Computed values

Crystal & System & Functional & Kinetic energy of the Br along the normal (at 16.19 fs) [eV] & Kinetic energy of the Br along the normal (at 33.79 fs) [eV] & Kinetic energy of the Br along the normal (at 53.59 fs) [eV] & Kinetic energy of the Br along the normal (at 79.99 fs) [eV] & Kinetic energy of the Br along the normal (at 117.39 fs) [eV] \\
\hline
slab of Si(100)-(2×1) with each dimer atom capped by one H and 5.1 caps per nm² subsequently exchanged for Br & recoil ejection of Br from the surface, outward normal impulse on an outermost bromine atom bound to 1 surface silicon atom, recoil energy 4.909 eV, one trajectory in a 1.18 nm² simulation cell at 0 K & r²SCAN molecular dynamics & 4.03 & 2.87 & 1.88 & 1.05 & 0.65 \\